DFT results

With HSE06//r²SCAN+rVV10, we obtain for a single Ir adatom on bare InP(110) (remark: the same calculation in r2SCAN+rVV10 missed its lab check on barriers; the adatom is metastable, as it's lower once it enters or rearranges the surface; it may sink or react before it hops; it lies within the top layers, so is no ordinary adatom) an adatom migration barrier for hopping in the second most favourable direction of 0.900 eV.